Calculated properties

Compound, Case, Functional, Electron affinity [eV]
YInGaN3, "thin film exposing the (100) face, thickness: approx. 11 Å, indexing: ordered cell", mBEEF, 4.35